Simulation summary

| formula | space group | case | method | remark | energy of substitution [eV] |
|---|---|---|---|---|---|
| Cd₃S₂Se | C2 | Bi-for-Se substitution, substitution level 1/4 | PBE+D3(BJ) | doubtful: it includes the strain energy of another functional's geometry | 2.3 |
| Hf₃SSe₅ | P3m1 | Ti-for-Hf substitution (site 1 of 3), substitution level 1/12 | PBE | doubtful: it includes the strain energy of another functional's geometry | 1.0 |